Crystal	Case	Method	Remark	Thermochemical threshold at 0 K [eV]
SiFBrI⁺ + Br + 2e⁻ channel in electron ionization of gaseous SiFBr₂I	-	PBE0-D3(BJ)//ωB97X-D3(BJ)	not checked against measurements	11.60
fragmentation of gaseous Te(OH) into Te⁻ and OH upon electron attachment	-	CCSD(T)//ωB97X-D3(BJ)	not checked against measurements	0.73
gas-phase dissociative electron attachment e⁻ + Ge(allyl)Me3 → Ge(allyl)Me2 + CH3⁻	-	ωB97M-V//ωB97X-D3(BJ)	not checked against measurements	3.36
the gas-phase dissociative ionization e⁻ + SnCl3(NHtBu) → SnCl2(NHtBu)⁺ + Cl + 2 e⁻	-	ωB97M-V//ωB97X-D3(BJ)	not checked against measurements	11.28
the gas-phase dissociative ionization e⁻ + RhCp(CO)(N2) → Rh(CO)(N2) + Cp⁺ + 2 e⁻	-	B2GP-PLYP-D3(BJ)//ωB97X-D3(BJ)	not checked against measurements	11.67
dissociative attachment process e + WH₂F₃ → H⁻ + WHF₃ in the gas phase	-	CCSD(T)//ωB97X-D3(BJ)	not checked against measurements	1.42
gas-phase reaction e + CF₃CH₂CHF₂ → CHF₂CHCF₃⁺ + H + 2e with rearrangement of the fragment ion	parent molecule: 1,1,1,3,3-pentafluoropropane	ωB97M-V//ωB97X-D3(BJ)	-	13.43
gas-phase dissociative ionization e⁻ + Co(CO)(NO)(SMe2) → Co(NO)(SMe2)⁺ + CO + 2 e⁻	-	r2SCAN-D4//ωB97X-D3(BJ)	not checked against measurements; a ground state's spin is unsure	8.28
gas-phase dissociative electron attachment e⁻ + Ru(EtCp)2 → Ru(EtCp)⁻ + EtCp	-	B2GP-PLYP-D3(BJ)//ωB97X-D3(BJ)	not checked against measurements; a ground state's spin is unsure	5.82
the gas-phase dissociative electron attachment e⁻ + TaH2Cl3 → TaH2Cl2 + Cl⁻	-	CCSD(T)//ωB97X-D3(BJ)	not checked against measurements	0.62
gas-phase DEA channel MoO₂Cl(NH₂) + e⁻ → MoO₂Cl + NH₂⁻	-	CCSD(T)//ωB97X-D3(BJ)	not checked against measurements; some of this molecule's thresholds have a large triples correction	3.20
gas-phase DI process e⁻ + OAc → 2e⁻ + CO₂⁺ + CH₃	parent molecule: the neutral radical of the acetato ligand	B2GP-PLYP-D3(BJ)//ωB97X-D3(BJ)	not checked against measurements	13.20
gas-phase dissociative electron attachment e⁻ + EtPO3H2 → PO(OH)2⁻ + C2H5	parent molecule: ethylphosphonic acid	PBE0-D3(BJ)//ωB97X-D3(BJ)	not checked against measurements	1.51
gas-phase dissociative ionization e⁻ + GeH2Me → GeHMe + H⁺ + 2 e⁻	-	B2GP-PLYP-D3(BJ)//ωB97X-D3(BJ)	not checked against measurements	15.92
gas-phase dissociative ionization e⁻ + Ni(dmamp)2 → Ni(dmamp)⁺ + dmamp + 2 e⁻	dmamp: 1-dimethylamino-2-methyl-2-propoxo	r2SCAN-D4//ωB97X-D3(BJ)	not checked against measurements	10.61
the gas-phase dissociative ionization e⁻ + TaO2F → TaOF + O⁺ + 2 e⁻	-	r2SCAN-D4//ωB97X-D3(BJ)	not checked against measurements	20.62
gas-phase dissociative electron attachment e⁻ + RuCpH → RuCp + H⁻	-	B2GP-PLYP-D3(BJ)//ωB97X-D3(BJ)	not checked against measurements	2.66
gas-phase dissociative ionization e⁻ + TaF4(OtBu) → TaF3(OtBu)⁺ + F + 2 e⁻	-	PBE0-D3(BJ)//ωB97X-D3(BJ)	not checked against measurements	12.23
the gas-phase dissociative ionization e⁻ + nPr → CH3CH2CH⁺ (rearranged) + H + 2 e⁻	parent molecule: propyl radical	PBE0-D3(BJ)//ωB97X-D3(BJ)	not checked against measurements	10.86
reaction AlF₃(CO)(g) + e⁻ → AlF₃⁻(g) + CO⁺(g) + e⁻	-	ωB97M-V//ωB97X-D3(BJ)	not checked against measurements	13.95
gas-phase dissociative ionization e⁻ + Ru(allyl)(cod) → Ru(cod)⁺ + allyl + 2 e⁻	cod: 1,5-cyclooctadiene	PBE0-D3(BJ)//ωB97X-D3(BJ)	not checked against measurements	8.79
the gas-phase dissociative electron attachment e⁻ + GaMe2(NHMe) → GaMe(NHMe) + CH3⁻	-	ωB97M-V//ωB97X-D3(BJ)	not checked against measurements	3.23
F⁺ fragment ion production via e⁻ + GeF₄ → GeF₃ + F⁺ + 2e⁻ in the gas phase	-	ωB97M-V//ωB97X-D3(BJ)	not checked against measurements	22.63
gas-phase dissociative electron attachment e⁻ + PMe2(SMe) → PMe(SMe)⁻ + CH3	-	B2GP-PLYP-D3(BJ)//ωB97X-D3(BJ)	not checked against measurements	1.78